Simulation summary

## La2Ir4Sn3Sb (C222)
r2SCAN results
electronic density of states near the Fermi level (within about 0.4 eV): 0.455 states/eV per atom

## RuCo2Nb3Si3 (Amm2)
PBEsol results
E_form: -0.7 eV atom⁻¹

## SnGe7SeTe7 (P1)
LDA results
calculated HOMO-LUMO gap: 0.023 eV

## Ca2Ba2P2O (I4/mmm)
SevenNet-0 (machine-learned potential) results
Hill shear modulus: 21.29 GPa
E_VRH: 55.93 GPa
C11: 91.56 GPa
C12: 42.25 GPa
C13: 30.49 GPa
C33: 68.43 GPa

## Co₂Ta (No. 227), sodium-on-cobalt substitution, 1 in 16
PBEsol+DMFT results
maximum long-time d-shell magnetic moment in the paramagnetic phase: 0.242 μ_B
largest instantaneous d-electron local moment: 1.481 μ_B

## (100)-oriented In2BP3 surface (I-4m2), 7.5 Å thick
HSE06 results
calculated band gap Eg: 0.5 eV

## Cu3Nb2O8 (P-1), (010) surface, 9.6 Å film
r2SCAN results
remark: not the ground state
workfunction: 3.4 eV

## (110)-oriented Ba2Se3 surface (I4_1md), 10.7 Å thick
rev-vdW-DF2 results
electron affinity χ: 3.7 eV